When the (100) face of CdHg4Se3Te2 (Imm2) (film thickness 8.9 Å) is calculated with PET-OMat-S (machine-learned potential), the specific surface energy is 0.12 J m⁻².

We ran DFT (r2SCAN) on a neutral Ag vacancy (V_Ag) in ZrPd2Ag (P4/mmm) (32-atom host supercell) and found that its mean density of states in a window of roughly ±0.4 eV centred on E_F is 0.409 states/eV per atom.

When the (100) face of Y2InSn2 (P4/mbm) (film thickness 7.7 Å) is calculated with DFT (r2SCAN), the average nearest-neighbour interatomic distance is 3.016 Å, the film thickness t from the outermost nuclear positions is 6.239 Å and the shortest nearest-neighbor distance is 2.895 Å.

When TaMoWAl (I4/mmm) is calculated with LAK, the mean density of states in a window of roughly ±0.4 eV centred on E_F is 0.771 states/eV per atom.

When an Au atom occupying an Ag lattice site (Au_Ag) (6-fold site) in Ag4TeO4S (P2_13) (site fraction 1/16) is calculated with DFT-PBEsol, the energy of substitution is 0.35 eV.

When the (100) face of CaIrCoSi2 (I-4m2) (film thickness 4.0 Å) is calculated with DFT-PBEsol, the work function φ is 4.25 eV.

We ran DFT (r2SCAN) on a neutral Y antisite on the Cu site (Y_Cu) (9-fold site) in YCu2Zn (Pnma) (32-atom host supercell) and found that its mean density of states in a window of roughly ±0.4 eV centred on E_F is 0.500 states/eV per atom.

When Zn substituting for Au in δ-AuSn (P63/mmc) (1 in 16) is calculated with DFT (r2SCAN), the energy of substitution is 0.29 eV.